First-principles data

SnGe3 in P3m1; PBEsol; lattice constant a 4.156 Å; lattice constant c 6.869 Å; density 5.439 g/cm³; mean distance to the nearest neighbour 2.514 Å; mean distance from Ge to its 4 nearest neighbours 2.541 Å
triclinic AlGe₁₀Si in P1, #1, middle pair; PBEsol; lattice constant a 7.973 Å; lattice constant b 7.994 Å; lattice constant c 10.70 Å; shortest distance between the two Al atoms 3.957 Å
trigonal TiSnSe₄ in P3̄m1, #164, neutral H interstitial, 24-atom cell; PBE+D3(BJ); density of states within about 0.4 eV of the Fermi level 0.269 states/eV per atom
cubic CoNi₃Si₈ in Pm3̄m, #221, As on the Si site, 6.25% As; LDA; density of states within about 0.4 eV of the Fermi level 0.231 states/eV per atom